1. Ti2NbCu in #225: DFT-r2SCAN electrical resistivity at 300 K 42.1 micro-ohm cm
2. ZrTaVSi6 in P2: DFT-PBEsol electrical resistivity at 300 K 18.1 micro-ohm cm
3. MgPtPdAl in F-43m: DFT-r2SCAN electrical resistivity at 300 K 6.7 micro-ohm cm
4. Sc6Ga2O in #225, on the lattice of Sc6Al2O: DFT-PBEsol electrical resistivity at 300 K 60.3 micro-ohm cm
5. ZrNi2Al in #194: DFT-r2SCAN electrical resistivity at 300 K 23.5 micro-ohm cm
6. PdRh2 in #71: DFT-PBEsol electrical resistivity at 300 K 9.7 micro-ohm cm
7. BaCa in #194, on the lattice of BaSr: DFT-PBEsol (remark: doubtful) electrical resistivity at 300 K 64.8 micro-ohm cm
8. Nb6CN2 in P312: DFT-r2SCAN electrical resistivity at 300 K 24.2 micro-ohm cm
9. Ag5Cu in #47: DFT-PBEsol electrical resistivity at 300 K 2.1 micro-ohm cm
10. Ta3Ru in #225: DFT-PBEsol electrical resistivity at 300 K 8.6 micro-ohm cm
11. ZrCu2Zn in #225: DFT-PBEsol electrical resistivity at 300 K 20.7 micro-ohm cm
12. Ir5InAl4 in P4/mmm: DFT-r2SCAN electrical resistivity at 300 K 7.0 micro-ohm cm
13. Ir3InAl2 in #123: DFT-r2SCAN electrical resistivity at 300 K 5.3 micro-ohm cm
14. Ti3MoCN in Imm2: DFT-PBEsol electrical resistivity at 300 K 35.8 micro-ohm cm
15. Y2Ru3Ni in #166, on the lattice of Sc2Ru3Ni: DFT-r2SCAN electrical resistivity at 300 K 27.3 micro-ohm cm
16. Ca2LaNi in P4mm: DFT-PBEsol electrical resistivity at 300 K 49.5 micro-ohm cm